First-principles data

| Crystal | Symmetry | Theory | Result |
|---|---|---|---|
| Rh2Pd3Bi4 | Amm2 | r2SCAN+rVV10 | theoretical density 12.25 g/cm³; formation energy with respect to competing phases 27 meV atom⁻¹; atomisation energy per atom 4.13 eV per atom; Fermi-level density of states 0.54 per eV per atom |
| Li$_{2}$Ca$_{2}$NdLuF$_{12}$ | P3, #143 | r2SCAN0 | theoretical density 5.18 g/cm³; formation energy with respect to competing phases 36 meV atom⁻¹ |
| O1-CoO$_{2}$ | - | r2SCAN+U+rVV10 | theoretical density 5.11 g/cm³ |
| Ge$_{5}$RuO$_{12}$ | Cmmm, #65 | DFT-r2SCAN | theoretical density 6.34 g/cm³; formation energy with respect to competing phases 13 meV atom⁻¹; atomisation energy per atom 5.02 eV per atom |